{"compound": "CH3CH2CH2CH3* on Si-terminated t-WSi2(112)", "method": "r2SCAN+rVV10//rev-vdW-DF2", "remark": "the same calculation in rev-vdW-DF2 missed its lab check on binding energies", "harmonic free energy of adsorption at 10 Pa (200 °C) [eV]": 0.71, "harmonic free energy of adsorption at 10 Pa (300 °C) [eV]": 0.93, "harmonic free energy of adsorption at 10 Pa (400 °C) [eV]": 1.14}
{"compound": "SiCl2 adsorbate on Cu(111)", "method": "optB88-vdW//rev-vdW-DF2", "remark": "the same calculation in rev-vdW-DF2 missed its lab check on binding energies", "harmonic free energy of adsorption at 10 Pa (200 °C) [eV]": -0.61, "harmonic free energy of adsorption at 10 Pa (300 °C) [eV]": -0.36, "harmonic free energy of adsorption at 10 Pa (400 °C) [eV]": -0.12}
{"compound": "Ni(iPr-dad)2 adsorbed on Ni-terminated δ-Ni2Si(100) (axes b < a < c)", "system": "iPr-dad: 1,4-diisopropyl-1,4-diazabutadiene", "method": "r2SCAN+rVV10//rev-vdW-DF2", "remark": "the same calculation in rev-vdW-DF2 missed its lab check on binding energies; may include the slab's own magnetism", "harmonic free energy of adsorption at 10 Pa (200 °C) [eV]": -1.35, "harmonic free energy of adsorption at 10 Pa (300 °C) [eV]": -1.02, "harmonic free energy of adsorption at 10 Pa (400 °C) [eV]": -0.70}
{"compound": "NHNH adsorbate on Ir(211)", "method": "r2SCAN+rVV10//rev-vdW-DF2", "remark": "the same calculation in rev-vdW-DF2 missed its lab check on binding energies", "harmonic free energy of adsorption at 10 Pa (200 °C) [eV]": -1.99, "harmonic free energy of adsorption at 10 Pa (300 °C) [eV]": -1.73, "harmonic free energy of adsorption at 10 Pa (400 °C) [eV]": -1.48}
{"compound": "N/Ti-terminated TiN(100) with adsorbed CH3C(CH3)NH", "method": "rev-vdW-DF2", "remark": "this method missed its lab check on binding energies", "harmonic free energy of adsorption at 10 Pa (200 °C) [eV]": 0.24, "harmonic free energy of adsorption at 10 Pa (300 °C) [eV]": 0.49, "harmonic free energy of adsorption at 10 Pa (400 °C) [eV]": 0.74}
{"compound": "CH3CCC(CH3)O adsorbed at the Ru/Si-terminated (110) face of CsCl-type RuSi", "method": "rev-vdW-DF2", "remark": "this method missed its lab check on binding energies", "harmonic free energy of adsorption at 10 Pa (200 °C) [eV]": -0.99, "harmonic free energy of adsorption at 10 Pa (300 °C) [eV]": -0.66, "harmonic free energy of adsorption at 10 Pa (400 °C) [eV]": -0.34}
{"compound": "Al/Co-terminated CoAl(110) with adsorbed AlClI2", "method": "optB88-vdW//rev-vdW-DF2", "remark": "the same calculation in rev-vdW-DF2 missed its lab check on binding energies; an adsorbate has partly split; some starts fell apart, so it may be short-lived", "harmonic free energy of adsorption at 10 Pa (200 °C) [eV]": -1.94, "harmonic free energy of adsorption at 10 Pa (300 °C) [eV]": -1.66, "harmonic free energy of adsorption at 10 Pa (400 °C) [eV]": -1.39}
{"compound": "CH3F adsorbate on Co(0001)", "method": "r2SCAN+rVV10//rev-vdW-DF2", "remark": "the same calculation in rev-vdW-DF2 missed its lab check on binding energies", "harmonic free energy of adsorption at 10 Pa (200 °C) [eV]": 0.67, "harmonic free energy of adsorption at 10 Pa (300 °C) [eV]": 0.87, "harmonic free energy of adsorption at 10 Pa (400 °C) [eV]": 1.05}